DFT results

RbKLiTiOF5 (Imm2) | DFT-PBEsol (remark: without LO-TO splitting) | ω_max(Γ) 862 cm-1
SbInSe2 (R-3m) | PET-OMAD-S (machine-learned potential) (remark: without LO-TO splitting) | ω_max(Γ) 158 cm-1
Pb2Mn (I4/mcm) | MACE-MPA-0 (machine-learned potential) (remark: without LO-TO splitting) | ω_max(Γ) 111 cm-1
CuRh (P4mm) | DFT-PBEsol (remark: without LO-TO splitting) | ω_max(Γ) 266 cm-1
InHg2CuTe4 (Cm), +2.4% biaxial strain in the (010) plane | MACE-MPA-0 (machine-learned potential) (remark: without LO-TO splitting) | ω_max(Γ) 147 cm-1
TiSi4C5 (Cm) | PET-OMat-S (machine-learned potential) (remark: without LO-TO splitting) | ω_max(Γ) 946 cm-1
ordered In0.75Al0.25N (R3m) | DFT-PBEsol (remark: without LO-TO splitting) | ω_max(Γ) 736 cm-1
Sn2OFBr (Cmme) | DFT-r2SCAN (remark: without LO-TO splitting) | ω_max(Γ) 425 cm-1
RuHf2 (P-3m1) | MACE-MPA-0 (machine-learned potential) (remark: without LO-TO splitting) | ω_max(Γ) 148 cm-1
InZn3LuO6 (R3m) | DFT-r2SCAN (remark: without LO-TO splitting) | ω_max(Γ) 718 cm-1
InAuCu (Imma) | DFT-r2SCAN (remark: without LO-TO splitting) | ω_max(Γ) 220 cm-1
CaGa2O4 (Fd-3m) | BEEF-vdW (remark: without LO-TO splitting) | ω_max(Γ) 668 cm-1
Na2AcLaSe4 (P2/m), on the lattice of Na2AcYSe4 | DFT-r2SCAN (remark: without LO-TO splitting) | ω_max(Γ) 184 cm-1
Ti2N2O (I4/mmm), on the lattice of Zr2N2O | PET-MAD-S 1.6 (machine-learned potential) (remark: without LO-TO splitting) | ω_max(Γ) 507 cm-1
ordered PbSe0.8Te0.2 (R3m) | DFT-r2SCAN (remark: without LO-TO splitting) | ω_max(Γ) 167 cm-1
ZnPb4S2Te3 (R3m) | PET-OMat-S (machine-learned potential) (remark: without LO-TO splitting) | ω_max(Γ) 259 cm-1
Rh2RuCuZr8 (I4/mmm) | PET-MAD-S 1.6 (machine-learned potential) (remark: without LO-TO splitting) | ω_max(Γ) 223 cm-1
InKO2 (P6_3/mmc), +2% biaxial strain in the (11-20) plane, other dimensions held | DFT (LDA) (remark: without LO-TO splitting) | ω_max(Γ) 500 cm-1
ordered In1.5Al0.5Se3 (R3) | MACE-MPA-0 (machine-learned potential) (remark: without LO-TO splitting) | ω_max(Γ) 223 cm-1
ZrSi5C4Ge2 (P3m1) | DFT-r2SCAN (remark: without LO-TO splitting) | ω_max(Γ) 872 cm-1
ZnAu2Pd2 (I4/mmm) | DFT-PBEsol (remark: without LO-TO splitting) | ω_max(Γ) 222 cm-1
GaB4As3PSb (P1) | DFT-r2SCAN (remark: without LO-TO splitting) | ω_max(Γ) 692 cm-1
Hg4SSe2Te (R3m) | DFT-PBEsol (remark: without LO-TO splitting) | ω_max(Γ) 240 cm-1
ordered Zr0.5Hf0.5V2 (F-43m) | DFT-HSE06 (remark: without LO-TO splitting) | ω_max(Γ) 169 cm-1